DFT results

formula & space group & method & result & experiment \\
\hline
L12 Pt3Zn & Pm-3m & GGA-PBE & ρ$_{calc}$ 17.82 g/cm^3; signed distance to the hull of all other phases (positive above) 7 meV/atom; E$_{coh}$ 4.75 eV per atom; Fermi-level density of states 0.99 per eV per atom & - \\
CsSrH$_3$ & Pm$\bar{3}$m & r²SCAN & ρ$_{calc}$ 3.23 g/cm^3; signed distance to the hull of all other phases (positive above) 23 meV/atom; E$_{coh}$ 2.38 eV per atom & - \\
TaCrSi & Pnma & r²SCAN & ρ$_{calc}$ 10.03 g/cm^3; signed distance to the hull of all other phases (positive above) -14 meV/atom; E$_{coh}$ 5.82 eV per atom; Fermi-level density of states 0.22 per eV per atom & - \\
Ba$_2$SeS & R$\bar{3}$m & r²SCAN & ρ$_{calc}$ 4.59 g/cm^3; signed distance to the hull of all other phases (positive above) 4 meV/atom; E$_{coh}$ 4.79 eV per atom & - \\
CeNiGe & I4$_1$md & r²SCAN & ρ$_{calc}$ 7.53 g/cm^3; signed distance to the hull of all other phases (positive above) 12 meV/atom; E$_{coh}$ 4.91 eV per atom; Fermi-level density of states 1.48 per eV per atom & - \\
CaZrNi4 & F-43m & r²SCAN & ρ$_{calc}$ 7.14 g/cm^3; signed distance to the hull of all other phases (positive above) 103 meV/atom; E$_{coh}$ 4.62 eV per atom; Fermi-level density of states 0.39 per eV per atom & - \\
Sr$_3$ScGaO$_6$ & R$\bar{3}$c & r²SCAN & ρ$_{calc}$ 5.28 g/cm^3; signed distance to the hull of all other phases (positive above) 19 meV/atom; E$_{coh}$ 5.70 eV per atom & - \\
SmPt2B2C & P4/mmm & r²SCAN & ρ$_{calc}$ 12.13 g/cm^3; signed distance to the hull of all other phases (positive above) 68 meV/atom; Fermi-level density of states 0.31 per eV per atom & - \\
KLi5Nb6O12 & P-6m2 & r²SCAN & ρ$_{calc}$ 5.68 g/cm^3; signed distance to the hull of all other phases (positive above) 9 meV/atom; E$_{coh}$ 5.95 eV per atom & - \\
ScGaO$_2$(OH)$_2$ & Pm & r²SCAN & ρ$_{calc}$ 4.33 g/cm^3; signed distance to the hull of all other phases (positive above) 34 meV/atom; E$_{coh}$ 5.10 eV per atom & - \\
ScSiCl & P4/nmm & r2SCAN+rVV10 & ρ$_{calc}$ 3.26 g/cm^3; E$_{coh}$ 4.88 eV per atom; Fermi-level density of states 0.262 per eV per atom & - \\
Ac$_2$BrF$_5$ & P$\bar{3}$m1 & r²SCAN & ρ$_{calc}$ 6.92 g/cm^3; E$_{coh}$ 5.81 eV per atom & - \\
CsLuS2 & R-3m & r2SCAN+rVV10 & ρ$_{calc}$ 5.66 g/cm^3; signed distance to the hull of all other phases (positive above) -85 meV/atom; E$_{coh}$ 5.00 eV per atom & - \\
KAcO$_2$ & R$\bar{3}$m & r²SCAN & ρ$_{calc}$ 6.15 g/cm^3; signed distance to the hull of all other phases (positive above) -89 meV/atom; E$_{coh}$ 5.28 eV per atom & - \\
NaAlF$_4$ & C2 & r²SCAN & ρ$_{calc}$ 2.57 g/cm^3; E$_{coh}$ 4.95 eV per atom & - \\
Cu$_3$Br$_2$Cl & Imm2 & r2SCAN+rVV10 & ρ$_{calc}$ 5.09 g/cm^3; signed distance to the hull of all other phases (positive above) 55 meV/atom; E$_{coh}$ 3.17 eV per atom & - \\
LaNdPt$_2$InSnGe$_2$ & Immm & r²SCAN & ρ$_{calc}$ 9.71 g/cm^3; Fermi-level density of states 0.351 per eV per atom & - \\
Ir$_2$Si & Fm$\bar{3}$m & GGA-PBE & ρ$_{calc}$ 15.21 g/cm^3; signed distance to the hull of all other phases (positive above) 46 meV/atom; E$_{coh}$ 6.88 eV per atom; Fermi-level density of states 0.85 per eV per atom & Ir2Si (Pnma): density = 17.066 g/cm³ (X-ray) \\
K$_3$BiSe$_3$ & P2$_1$3 & r2SCAN+rVV10 & ρ$_{calc}$ 4.12 g/cm^3; signed distance to the hull of all other phases (positive above) -43 meV/atom; E$_{coh}$ 3.04 eV per atom & - \\
La$_3$Nb$_2$N$_6$ & I4/mmm & r²SCAN & ρ$_{calc}$ 6.81 g/cm^3; signed distance to the hull of all other phases (positive above) -213 meV/atom; E$_{coh}$ 6.41 eV per atom; Fermi-level density of states 0.17 per eV per atom & - \\
Tl$_3$SbO$_3$ & P$\bar{3}$ & r2SCAN+rVV10 & ρ$_{calc}$ 8.42 g/cm^3; signed distance to the hull of all other phases (positive above) 124 meV/atom; E$_{coh}$ 3.53 eV per atom & - \\
Pb$_3$Br$_7$ & C2/m & r2SCAN+rVV10 & ρ$_{calc}$ 6.08 g/cm^3; E$_{coh}$ 2.88 eV per atom & - \\
hexagonal ReB$_2$ & - & r²SCAN & ρ$_{calc}$ 12.67 g/cm^3; E$_{coh}$ 7.10 eV per atom; Fermi-level density of states 0.20 per eV per atom & density = 12.68 g/cm³ (hexagonal, theoretical density from lattice) \\
K$_6$SbCl$_3$ & Pmn2$_1$ & r2SCAN+rVV10 & ρ$_{calc}$ 2.06 g/cm^3; signed distance to the hull of all other phases (positive above) 85 meV/atom; E$_{coh}$ 2.74 eV per atom & - \\